First-principles data

With r²SCAN ΔSCF on r²SCAN+rVV10 geometries, we obtain for a surface Ta atom (bonded to 5 N, and to O of the adsorbate; 0.1 Å below the adsorbate-free surface's top heavy atom; Ta-N 1.96 to 2.72 Å, Ta-adsorbate O 1.92 Å) beside reacted O3 (split into 3 × O (on Ta)) on bare, distorted (100) surface of cubic TaN (surface coverage 0.65 nm⁻²) (remark: its lab check passed, but had no case like this; the thin slab distorts; the surface is metastable, as it has a lower form; the slab is probably too thin, so it may be 0.4 eV off; other products may be lower) a ΔBE(Ta 4f7/2) vs. the substrate peak of 0.32 eV, an initial-state Ta 4f7/2 chemical shift referenced to the substrate signal of -0.02 eV and a relaxation contribution to the Ta 4f7/2 chemical shift with respect to the substrate peak of 0.34 eV.